Calculated properties

## CSe (#198)
hybrid DFT (HSE06) results
calculated band gap: 2.41 eV

## CuPt-ordered Ga₂PAs (#160)
PBEsol on HSE06 bands + SOC results
remark: doubtful
hole drift mobility μp (∥ c, T = 300 K): 172.7 cm²/(V s)
component of the hole mobility tensor normal to the strained plane at room temperature: 172.7 cm²/(V s)

## InAl₃N₃P (#6)
SevenNet-0 (machine-learned potential) results
volume: 14.0 A^3/atom

## Li2SrSe2 (P-3m1)
DD-PBE0 results
calculated smallest direct gap: 4.425 eV

## CaSn₂ (#164), +3% strain applied along the [11-20] axis
DFT (r2SCAN) results
strain averaged over the two transverse directions: -1.077 %

## Fe2CuAl3 (P4/mmm)
DFT-PBEsol results
density of electronic states g(E) within roughly 0.2 eV on either side of the Fermi level: 0.790 states/eV per atom
spin polarisation near the Fermi level: -26.01 %
VRH shear modulus G: 93.79 GPa
Young's modulus (Voigt–Reuss–Hill average): 237.7 GPa
C11: 246.6 GPa
C12: 145.5 GPa

## Ag₃SeO₄F (#215)
rSCAN results
E_f: -0.69 eV atom⁻¹

## SnGe (#12), at 4 GPa
hybrid DFT (HSE06) results
calculated band gap: 0.42 eV

## Al₄N₃P (#215)
MVS results
directionally averaged hole effective mass (harmonic mean): 0.630 m_e

## Sn₂Cd₃SSe₄ (#44)
DFT-PBEsol results
directionally averaged hole effective mass (harmonic mean): 0.840 m_e

## In2Ga3Sb5 (I-4m2)
SevenNet-l3i5 (machine-learned potential) results
volume: 32.5 A^3/atom

## ZrRuCoSi₂ (#119)
LAK results
density of electronic states g(E) within roughly 0.2 eV on either side of the Fermi level: 0.423 states/eV per atom